At the DFT-r2SCAN level, O15 Pb5 Ta4 (P-3c1, no. 165) shows a volume of 13.5 Å³ per atom.
According to DFT-r2SCAN, NaBaCoWO6 (F-43m) (no spin) has a volume of 11.5 Å³ per atom.
According to DFT-r2SCAN, Al17 Ba7 Cu1 Se32 (P1, no. 1) has a volume of 28.5 Å³ per atom.
According to DFT-r2SCAN, Mo2GeN (P-6m2) has a volume of 12.7 Å³ per atom.
At the DFT-r2SCAN level, B6 N6 Na1 S6 Ti12 (P-62m, no. 189) shows a volume of 12.5 Å³ per atom.
According to DFT-r2SCAN, Al4 C7 S5 Zr8 (P3m1, no. 156) has a volume of 15.0 Å³ per atom.
At the DFT-r2SCAN level, O23 Si12 (P2, no. 3) shows a volume of 12.8 Å³ per atom.
According to DFT-HSE06, O6 Sr2 W1 (P21/c, no. 14) has a volume of 16.4 Å³ per atom.
According to DFT-r2SCAN, Cs2Ni3PdTe4 (C222) has a volume of 27.5 Å³ per atom.
At the DFT-r2SCAN level, La47Ni15ZnC (Cm) shows a volume of 29.9 Å³ per atom.
At the DFT-r2SCAN level, TlHoO2 (R-3m) shows a volume of 16.6 Å³ per atom.
At the rev-vdW-DF2 level, Al1 Ga3 O16 Sm4 Sr4 (P4mm, no. 99) shows a volume of 13.4 Å³ per atom.